Simulation summary

the aqueous cleavage of the Si-N bond of Si(SiH3)3-NHSiH3 (a cluster model of silicon-rich nitride) by water, 3 further explicit waters, in pure water, associative path by LC-ωPBE-D3(BJ)/SMD//B3LYP-D4 (remark: this method missed its lab check; ωB97M-V's Si-N barriers are far below those from measured etch rates) => free energy of activation ΔG_act (25 °C, max. rise from reactants or any prior minimum) 105.8 kJ/mol, log10 k (Eyring, per bond, k in s⁻¹, 25 °C, pure water) -5.7
water-induced Si-C bond scission in the Si(OH)3-CH2SiH3 cluster model of SiC or SiCO in aqueous solution, 6 further explicit waters, in pure water, an alternative to the lowest path found, dissociative path by ωB97M-V/SMD//B3LYP-D4 (remark: this method missed its lab check; rough, as a constrained structure stands in for a saddle) => free energy of activation ΔG_act (25 °C, max. rise from reactants or any prior minimum) 191.1 kJ/mol
the aqueous cleavage of the Si-Si bond of SiF2-Si on an edge of a ten-atom cage cut from silicon and capped with H, as on a (100) face (a cluster model of silicon) by F⁻ with NH4⁺, 3 further explicit waters, etchant at 1 mol/L, its parts already together, associative path by PBE0-D3(BJ)/SMD//B3LYP-D4 (remark: this method missed its lab check) => free energy of activation ΔG_act (25 °C, max. rise from reactants or any prior minimum) 50.2 kJ/mol, per-bond log10 TST rate (rate in s⁻¹) for 1 M preassociated etchant at T = 25 °C 4.0
aqueous-phase Ge–Si bond scission by HF + H3O⁺ in the SiGe model cluster Ge(SiH3)2(OH)-SiH3, 3 further explicit waters, etchant at 1 mol/L, its parts already together, an alternative to the lowest path found, dissociative path by r2SCAN-D4/SMD//B3LYP-D4 (remark: this method missed its lab check; rough, as a constrained structure stands in for a saddle; ωB97M-V's barriers for Ge and SiGe are far above those from measured etch rates) => free energy of activation ΔG_act (25 °C, max. rise from reactants or any prior minimum) 164.7 kJ/mol
aqueous-phase scission of the scandium–oxygen bond in ScCl2(H2O)-OSc(OH)2(H2O) (a molecular model for Sc2O3) by H2O2 (whose oxygen–oxygen bond stays intact), 3 further explicit waters, etchant at 1 mol/L, a path on which the metal first binds the new group by PBE0-D3(BJ)/SMD//B3LYP-D4 (remark: this method missed its lab check; the metal has fewer neighbors than in many solids, so may react far more easily than its film; the metal may hold too few waters; ωB97M-V's barriers on metals are below measured ones; forms with a further bridge, which can be much lower, were left out) => free energy of activation ΔG_act (25 °C, max. rise from reactants or any prior minimum) 48.8 kJ/mol, log10 of the per-bond transition state theory rate in s⁻¹ at 25 °C in 1 M etchant 4.2
cleavage of the Si–Ge bond by aqueous NH2O⁻ in the SiH3-GeH3 cluster model of SiGe, 3 further explicit waters, etchant at 1 mol/L, associative path by LC-ωPBE-D3(BJ)/SMD//B3LYP-D4 (remark: this method missed its lab check; ωB97M-V's barriers for Ge and SiGe are far above those from measured etch rates) => free energy of activation ΔG_act (25 °C, max. rise from reactants or any prior minimum) 57.8 kJ/mol, log10 of the per-bond transition state theory rate in s⁻¹ at 25 °C in 1 M etchant 2.7
SiF3-N(SiH3)2 + H2O reaction in aqueous solution (Si–N cleavage, silicon nitride cluster model), 1 further explicit water, in pure water, associative path by PBE0-D3(BJ)/SMD//B3LYP-D4 (remark: this method missed its lab check; ωB97M-V's Si-N barriers are far below those from measured etch rates) => free energy of activation ΔG_act (25 °C, max. rise from reactants or any prior minimum) 60.4 kJ/mol, log10 k (Eyring, per bond, k in s⁻¹, 25 °C, pure water) 2.2
aqueous-phase oxidation of Si(SiH3)F2-SiH3 (a model cluster for silicon) by HO2⁻ at the Si-Si bond, 4 further explicit waters, etchant at 1 mol/L, multistep oxidation by PBE0-D3(BJ)/SMD//B3LYP-D4 (remark: this method missed its lab check; a deeper minimum may come first, from which it would be higher) => free energy of activation ΔG_act (25 °C, max. rise from reactants or any prior minimum) 24.5 kJ/mol, log10 of the per-bond transition state theory rate in s⁻¹ at 25 °C in 1 M etchant 8.5
HF2⁻-induced splitting of the Si–N bond of the water-solvated silicon nitride cluster SiF3-NHSi(NH2)3, 3 further explicit waters, etchant at 1 mol/L, associative path by LC-ωPBE-D3(BJ)/SMD//B3LYP-D4 (remark: this method missed its lab check; another path, with a much lower barrier, may be taken instead; ωB97M-V's Si-N barriers are far below those from measured etch rates) => free energy of activation ΔG_act (25 °C, max. rise from reactants or any prior minimum) 46.6 kJ/mol, log10 of the per-bond transition state theory rate in s⁻¹ at 25 °C in 1 M etchant 4.6
H2F3⁻-induced splitting of the Si–N bond of the water-solvated silicon nitride cluster Si(OH)3-NHSi(OH)3, 3 further explicit waters, etchant at 1 mol/L, an alternative to the lowest path found, associative path by ωB97M-V/C-PCM//B3LYP-D4 (remark: this method missed its lab check; ωB97M-V's Si-N barriers are far below those from measured etch rates) => free energy of activation ΔG_act (25 °C, max. rise from reactants or any prior minimum) 46.9 kJ/mol
aqueous cleavage of the Si-O bond of Si(CH3)2-O in the ring Si(CH3)2O(SiH2O)2 (a cluster model of a low-k organosilicate) by H3PO4, 3 further explicit waters, etchant at 1 mol/L, direct path with no adduct by PBE0-D3(BJ)/SMD//B3LYP-D4 (remark: this method missed its lab check) => free energy of activation ΔG_act (25 °C, max. rise from reactants or any prior minimum) 98.2 kJ/mol, log10 of the per-bond transition state theory rate in s⁻¹ at 25 °C in 1 M etchant -4.4
the aqueous cleavage of the Ge-O bond of Ge(OH)3-OSiH3 (a cluster model of SiGe's oxide) by HF, 2 further explicit waters, etchant at 1 mol/L, associative path by LC-ωPBE-D3(BJ)/SMD//B3LYP-D4 (remark: this method missed its lab check) => free energy of activation ΔG_act (25 °C, max. rise from reactants or any prior minimum) 41.1 kJ/mol, log10 of the per-bond transition state theory rate in s⁻¹ at 25 °C in 1 M etchant 5.6
reaction of NH2OH, via its O atom, with the MoO3 cluster model MoO2(OH)-OMoO2OH that breaks the Mo–O bond in aqueous solution, 3 further explicit waters, etchant at 1 mol/L, a path on which the metal first binds the new group by r2SCAN-D4/SMD//B3LYP-D4 (remark: this method missed its lab check; the metal has fewer neighbors than in many solids, so may react far more easily than its film; the metal may hold too few waters; ωB97M-V's barriers on metals are below measured ones; forms with a further bridge, which can be much lower, were left out) => free energy of activation ΔG_act (25 °C, max. rise from reactants or any prior minimum) 36.1 kJ/mol, log10 of the per-bond transition state theory rate in s⁻¹ at 25 °C in 1 M etchant 6.5
Ti–O bond cleavage in Ti(OH)3-OTi(OH)3 (a cluster model of TiO2) by HF in aqueous solution, 2 further explicit waters, etchant at 1 mol/L, a path on which the metal first binds the new group by ωB97M-V/SMD//B3LYP-D4 (remark: this method missed its lab check; the metal has fewer neighbors than in many solids, so may react far more easily than its film; the metal may hold too few waters; ωB97M-V's barriers on metals are below measured ones; forms with a further bridge, which can be much lower, were left out) => free energy of activation ΔG_act (25 °C, max. rise from reactants or any prior minimum) 52.9 kJ/mol, log10 of the per-bond transition state theory rate in s⁻¹ at 25 °C in 1 M etchant 3.5
aqueous cleavage of the Si-O bond of SiF3-OSiH3 (a cluster model of SiO2) by water (helped by acetic acid), 3 further explicit waters, etchant at 1 mol/L, associative path by r2SCAN-D4/SMD//B3LYP-D4 (remark: this method missed its lab check) => free energy of activation ΔG_act (25 °C, max. rise from reactants or any prior minimum) 26.1 kJ/mol, log10 of the per-bond transition state theory rate in s⁻¹ at 25 °C in 1 M etchant 8.2
the aqueous cleavage of the Si-N bond of SiH(OH)2-NHSiH3 (a cluster model of silicon nitride) by two HF, 3 further explicit waters, etchant at 1 mol/L, its parts already together, associative path by PBE0-D3(BJ)/SMD//B3LYP-D4 (remark: this method missed its lab check; ωB97M-V's Si-N barriers are far below those from measured etch rates) => free energy of activation ΔG_act (25 °C, max. rise from reactants or any prior minimum) 47.2 kJ/mol, per-bond log10 TST rate (rate in s⁻¹) for 1 M preassociated etchant at T = 25 °C 4.5